Simulation summary

crystal & symmetry & method & remark & mixing energy relative to KGaS$_{2}$ and CsGaS$_{2}$ in the I4/mcm structure [meV/atom] \\
\hline
tetragonal CsGa$_{2}$KS$_{4}$ & #97 & r2SCAN+D3(BJ) & doubtful: it includes the strain energy of another functional's geometry & 10.98 \\